A complex of the O self-interstitial and a W-for-Hf substitution in ordered Hf0.5Zr0.5O2 (Pc) (polar orthorhombic phase, Hf and Zr in alternate (001) planes, charge +1, spin 1/2, about C1 symmetry, nucleus: Zr with 8 O at 2.13 to 2.46 Å, 4.4 Å from the atom with the most spin) was studied in HSE06 (remark: hardly checked against measurements for such a metal; this charge is never the stable one; the isotropic part lacks core polarization), where its ⁹¹Zr dipolar hyperfine term T (A∥ = a_iso + 2T) equals -2.54 MHz.

Os diffusing by the vacancy mechanism in RuSi (Pm-3m) (initial configuration Os on Si site plus V(Si), ground-state pair has Os shifted to the Ru site) was studied in r2SCAN, where its Bader charge on Os in the most stable configuration equals -1.03 e, its magnetic moment of Os in the lowest-energy state equals 0 Bohr magnetons, its ground-state relaxation volume equals -2.2 Å^3, its shortest Os-Si distance in the lowest-energy state equals 2.48 angstrom and its shortest Os-Ru distance in the lowest-energy state equals 2.53 angstrom.

Within HSE06 on r2SCAN geometries, an O atom (bonded to 2 In and 2 Zn; 3.38 Å from the defect) at an O vacancy holding one H (charge -1; as H on metal; the missing O was bonded to 1 In, 1 Ga and 2 Zn; nearest metals Ga at 1.7 Å, Zn at 1.9 Å, In at 2.1 Å, Zn at 2.2 Å and Zn at 3.4 Å) in a-InGaZnO4 obtained at a quenching rate of 270 K ps⁻¹ (remark: such values missed their lab check; a learned potential made the glass; metals trap two of the electrons, and in HSE06 such forms are almost never as stable as charge +1) is found to have a ¹⁷O quadrupole coupling constant (C_Q) of 2.16 MHz.

Within ωB97M-V//ωB97X-D3(BJ), the product complex of the gas-phase abstraction MoHCp(CO)3 + O → MoCp(CO)3 + OH (triplet) (remark: not checked against measurements) is found to have a H(298 K) − ΣH(free reactants, 298 K) of -273.8 kJ/mol.

Within harmonic transition-state theory on rev-vdW-DF2, the reaction Co(iPr-dad)2* → Co(iPr-dad)* + iPr-dad* on Co/Si-terminated CoSi(100) precovered with 15.4 Si per nm² (1.56 nm² cell, iPr-dad: 1,4-diisopropyl-1,4-diazabutadiene) (remark: this method missed its lab check on clean surfaces' barriers; the barrier may be far too high, as the path may not begin at the reactant's lowest pose; the surface itself rearranges; the layer is metastable; only an estimate, as no saddle converged) is found to have a log₁₀ of the surface reaction probability per collision from the gas phase at 300 °C of 0.0.

Within DD-PBE0 on HSE06 geometries, a vanadium-for-Zr substitution in m-ZrO2 (charge 0, spin 1/2, about C1 symmetry, nucleus: Zr with 7 O at 2.04 to 2.29 Å, 3.15 Å from the atom with the most spin) is found to have a N↑ − N↓ in the atom's Voronoi cell of 0.002 electrons.

Within r2SCAN+rVV10, the reaction O-H* + SiH2Me2 → O-SiHMe2* + H2 (first ligand exchange) on α-cristobalite SiO2(101) with 4.9 single silanols per nm² (1.63 nm² cell) is found to have a theoretical HOMO–LUMO gap of the thin slab before reaction (including surface states) of 6.71 eV, a theoretical band gap Eg of the thin slab with surface states at the transition-state geometry of 5.79 eV and a theoretical thin-slab band gap including surface states after the reaction and removal of any gaseous product of 6.23 eV.

the cleavage of the Si–O bond by aqueous F⁻ in the Si(OH)2F-OSiH3 cluster model of SiO2 (with 6 extra explicit water molecules and 1 M etchant, via an associative route) was studied in r2SCAN-D4/SMD//B3LYP-D4 (remark: this method missed its lab check), where its reactant-complex free energy at 25 °C, referenced to the free reactants equals -8.4 kJ/mol, its G(TS1) − G(separated reactants) for Si–F formation at 25 °C equals 18.8 kJ/mol, its free energy of the adduct intermediate relative to the isolated reactants at 25 °C equals -7.6 kJ/mol, its Gibbs energy of the Si–O cleavage transition state (TS2) at 25 °C measured from the reactants at infinite separation equals 43.3 kJ/mol and its ΔG of the product complex vs. separated reactants (25 °C) equals 6.7 kJ/mol.

a free-standing (110) film of 6 cation layers cut from rutile (P42/mnm) TiO2 (2×1 cell, bare, doped with 1 Ba for Ti and 1 O vacancy per 38 Å² cell, dopants in the outermost cation layer) was studied in one-shot HSE06 on r2SCAN+rVV10 orbitals and geometries (remark: the same calculation in r2SCAN+rVV10 missed its lab check), where its Ba segregation energy, middle-of-film reference, negative if energetically favored equals -1.568 eV per Ba.

silicon dangling bond with two Si neighbors and one O neighbor, near the interface between Si(001) and HfSiO4 (0.6 Å into the Si from interface 2, the lower (001) face of Si against HfSiO4, total charge 0, reaction: Si-H + H2O → Si-OH + H2) was studied in HISS (remark: one path at one site in one model; not checked against measurements), where its initial-state energy relative to the isolated neutral passivated site and gas-phase H2O equals -0.69 eV, its transition-state energy relative to the isolated neutral passivated site and gas-phase H2O equals 1.03 eV and its product-state energy referenced to the isolated neutral passivated defect and gaseous H2O equals -0.41 eV.

An ordered monolayer of the thiol C6H5F9S (R-SH → RS* + ½ H2, R = 1H,1H,2H,2H-perfluorohexyl) on adsorbate-free Ir(111) surface was studied in rev-vdW-DF2 (remark: not checked against measurements; a thicker slab probably binds a little more strongly; a small difference, which magnifies errors), where its incremental reaction energy per added molecule (2.24 → 2.62 nm⁻², negative if exothermic) equals -2.6 eV and its incremental reaction energy per added molecule (2.62 → 3.14 nm⁻², negative if exothermic) equals -1.8 eV.

Within r2SCAN molecular dynamics, the recoil ejection of SiHBr2 from the surface of clean Si(100)-p(2×2) buckled-dimer surface after addition of 6.8 HBr per nm² (3.642 eV center-of-mass recoil of SiHBr2 along the outward normal, with its Si atom 1.29 Å below the highest atom and 1 Si-Si bond to the substrate, cell area 1.18 nm², T = 0 K, one trajectory) is found to have a pull-back force on SiHBr2 at 27.19 fs of 1.59 eV/Å, a pull-back force on SiHBr2 at 57.99 fs of 1.74 eV/Å, a pull-back force on SiHBr2 at 95.39 fs of 1.96 eV/Å, a pull-back force on SiHBr2 at 148.19 fs of 1.72 eV/Å and a pull-back force on SiHBr2 at 297.79 fs of 0.04 eV/Å.

A Ga atom (bonded to 5 O; 3.95 Å from the defect) at an O vacancy holding one H (charge +1; as H on metal; the missing O was bonded to 4 In; nearest metals In at 2.2 Å, In at 2.2 Å, In at 2.4 Å, In at 2.6 Å and In at 3.6 Å) in amorphous In-Ga oxide (In:Ga = 2:1) was studied in LAK on r2SCAN geometries (remark: such values missed their lab check; a learned potential made the glass), where its C_Q(⁷¹Ga) equals -28.2 MHz.

TaF4 on Al3Ta(110) with Al termination and an I precoverage of 2.9 per nm² (lateral cell area: 1.4 nm²) was studied in rev-vdW-DF2, where its shortest bond between an Ta atom of the adsorbate and an Ta atom of the surface equals 2.60 angstrom, its shortest Ta-Al distance (adsorbate Ta, surface Al) equals 2.97 angstrom, its shortest F-Al distance (adsorbate F, surface Al) equals 1.97 angstrom and its Ta–F bond length in the adsorbate equals 2.02 angstrom.

Within B2GP-PLYP-D3(BJ)//ωB97X-D3(BJ), the gas-phase dissociation InMe2(iPr-amd) → InMe2 + iPr-amd (iPr-amd: N,N'-diisopropylacetamidinato) (remark: not checked against measurements) is found to have a BDE at 0 K of 3.93 eV.

Within rev-vdW-DF2//r2SCAN+rVV10, the reaction CCTBA → CO* + C11H10Co2O5* (dissociative adsorption) on clean copper (111) surface (lateral cell area of 0.88 nm²) (remark: not checked against measurements) is found to have an E_rxn (product vs. separated reactants) of -1.69 eV.

Within HSE06, intralayer interstitial H in free-standing monolayer PtS2 (1T phase) (remark: the same atoms are lower as another defect; such sites, shapes and spins missed their lab check) is found to have an overall spin moment when the charge is -1 of 0.0 Bohr magnetons, a dNN(H–S), q = -1 of 1.37 angstrom and a QB(H) at q = -1 of 0.12 e.

Within r2SCAN on HSE06 geometries, B on Ga's site next to Sc on Ga's site in wurtzite GaN (P63mc) (charge +1, spin 1/2, about Cs symmetry, nucleus: B with 3 N at 1.49 to 1.53 Å, part of the defect, 2.82 Å from the atom with the most spin) (remark: in a test radical the isotropic part was over 25% off the all-electron value) is found to have an isotropic component of the boron-11 hyperfine interaction of -0.47 MHz and a dipolar hyperfine coupling T of ¹¹B (A∥ = a_iso + 2T) of 0.50 MHz.

a freestanding AlN thin film with (0001) orientation and 7 cation layers derived from the wurtzite structure (P63mc) (2×2 lateral cell, 3 adsorbed OH⁻ on the positive polar face and 3 H⁺ on the negative one, 1 Y on Al sites per 33 Å² in the first cation layer of the positive face) was studied in r2SCAN+rVV10 (remark: not checked against measurements; includes a lasting rearrangement of the host), where its avg. effective CN of Y equals 5.5, its average bond length around yttrium equals 2.322 angstrom, its mean net atomic charge of Y from Bader analysis equals 2.16 e and its average change in the vectors between bonded atoms far from any dopant equals 0.00 angstrom.

Within optB88-vdW//rev-vdW-DF2, H adsorbed on the Rh(211) surface with 2.2 preadsorbed EtCp ligands per nm² (lateral cell area: 1.78 nm²) (remark: the same calculation in rev-vdW-DF2 missed its lab check on clean surfaces; the search may have missed a lower arrangement of the layer) is found to have a H2(g)-referenced formation energy of -0.44 eV.

An O atom (bonded to 2 In and 2 Zn; 2.71 Å from the defect) at an O vacancy holding one H (charge +1; as H on metal; the missing O was bonded to 4 Zn; nearest metals Zn at 1.9 Å, Zn at 1.9 Å, Zn at 2.0 Å, Zn at 2.5 Å and Zn at 3.5 Å) in a-InZnO (In:Zn = 1:2) was studied in HSE06 on r2SCAN geometries (remark: such values missed their lab check; a learned potential made the glass), where its ¹⁷O quadrupole coupling constant (C_Q) equals 2.71 MHz.

Within HISS, a complex of a vacant In site and a Zn-for-In substitution in bixbyite In2O3 (Ia-3) (at In sites with 6 O neighbors (average 2.18 Å) and 6 O neighbors (average 2.19 Å), spin moment 2 μB in the 0 charge state and 1 μB in the -1 charge state) (remark: a lower electronic state was found; such values missed their lab check) is found to have an E_rel (q = 0, from the q = -1 geometry) of 1.73 eV, a Huang–Rhys factor S for relaxation in charge state 0 from the geometry of charge state -1 of 63, an effective phonon energy at charge 0, 0/-1 configuration coordinate of 25 meV, an E_rel (q = -1, from the q = 0 geometry) of 1.97 eV, a Huang–Rhys factor S for relaxation in charge state -1 from the geometry of charge state 0 of 60 and an effective phonon energy at charge -1, 0/-1 configuration coordinate of 31 meV.

the reaction SiH3CH3* → SiH2CH3* + H* on Ni/Si-terminated NiSi(111) precovered with 1.9 dmap per nm² (1.54 nm² cell, dmap: 1-dimethylamino-2-propoxide) was studied in harmonic transition-state theory on r2SCAN+rVV10//rev-vdW-DF2 (remark: the same calculation in rev-vdW-DF2 missed its lab check on clean surfaces' barriers; an adsorbed state may be short-lived; the layer has a lower arrangement that the search missed; the saddle has no imaginary mode on a rigid slab; the barrier may be too low, as DFT didn't follow the whole path), where its log10(kf/s⁻¹) at 200 °C equals 12.8, its log10(kf/s⁻¹) at 300 °C equals 12.5 and its log10(kf/s⁻¹) at 400 °C equals 12.2.

Within r2SCAN, a complex of a vacant O site and a Si-for-Hf substitution in baddeleyite-type HfO2 (oxygen site having 3 hafnium neighbours, mean distance 2.08 Å, excess of spin-up over spin-down worth 0 μB at charge -2 and 1 μB at charge -3, charge -3 relaxed to a metastable form) (remark: a lower electronic state was found; it has rearranged away from the named sites; one charge is never the lowest (negative U); such energies were too low in their lab check) is found to have a vertical photoionisation energy for electron release from charge state -3 of 1.00 eV.

An O atom (bonded to C and Hf, and to Mo of the surface) of intact adsorbed Hf(MeCp)2Me(OMe) on bare Mo(110) slab (adsorption density 0.65 nm⁻²) was studied in r2SCAN+rVV10 (remark: partly dissociated, with a bond stretched by over 18%; at best metastable, as a reacted form is lower), where its internuclear distance of the oxygen-carbon bond equals 1.42 angstrom, its internuclear distance of the oxygen-hafnium bond equals 2.08 angstrom, its bond length between adsorbate O and surface Mo equals 2.16 angstrom and its height relative to the topmost heavy atom of the surface before adsorption equals 2.3 angstrom.

polar Pca2₁ HfO2 containing Lu on 6.25% of cation sites together with compensating O-site vacancies on 1.56% of O sites ((111) film, -2% biaxial strain, Hf30Lu2O63 SQS cell, homogeneous polarization switching via the tetragonal phase) was studied in LDA (remark: not checked against measurements), where its ferroelectric switching barrier equals 49.7 meV per formula unit, its end-point energy difference of the switching path (final minus initial) at fixed dopant arrangement equals 11.0 meV per formula unit and its half the switched polarization along c equals 55.2 μC/cm².

dicarbonyl(cyclopentadienyl)cobalt adsorbed on bare aluminum (111) (undissociated, 0.91 molecules/nm²) was studied in r2SCAN+rVV10 (remark: this method missed its lab check; partly dissociated, with a bond stretched by over 18%), where its energy of adsorption, negative when adsorption is favorable equals -1.32 eV.

Within HISS, H_i near the o-HfO2(100)/a-Al2O3 interface (d = 3.6 Å from interface 1 into a-Al2O3, bonding: 1 O (q = +1), 2 Al (q = -1)) (remark: one site in one model; includes a wider rearrangement of the stack; the same calculation in HSE06 missed its lab check) is found to have a defect charge transition energy (+1/-1) above the valence band edge of orthorhombic HfO2 of 4.68 eV.

The reaction O(surface) + 1/2 S2(g) → S(surface) + 1/2 O2(g) on initially bare tetragonal SrTiO3(001), SrO-ended, after replacing 0.8 O per nm² by S (A = 1.21 nm² per surface cell) was studied in RPBE//r2SCAN+rVV10 (remark: not checked against measurements), where its average ΔE of reaction over the coverage range from zero to the present coverage equals 0.31 eV.

Ru in an interstitial position in ordered In0.25Al0.75As (P-43m) (alloy with ordered site occupancies) was studied in DD-RSH-CAM (remark: a lower state may be missing; less sure for a partly filled d or f shell; this method missed its lab check), where its ε(2+/+) − Ev equals 0.36 eV, its Ec − ε(2+/+) equals 1.90 eV, its ε(+/0) − Ev equals 0.79 eV and its Ec − ε(+/0) equals 1.47 eV.

A C-for-Te substitution in sphalerite ZnTe (net charge -2 per defect, number density 1 x 10^20/cm^3, scattering by free charge carriers excluded) was studied in HSE06 (partly with r2SCAN force constants) + T-matrix and Boltzmann transport (remark: the same calculation in r2SCAN missed its lab check on dopants that give free carriers; the defect's scattering is probably a little low), where its phonon thermal conductivity at room temperature with defect-induced force-constant changes but no mass difference equals 11.9 W/(m·K).

Ga replacing Hf near the interface of an amorphous HfO2 layer on amorphous InGa3Zn2O8 (at a depth of 2.6 Å in amorphous HfO2 from interface 2, 6-fold coordinated by O) was studied in r2SCAN (remark: one site in one model; shallow levels aren't counted), where its thermodynamically stable charge state for all Fermi levels in the gap of amorphous InGa3Zn2O8 equals -1 e.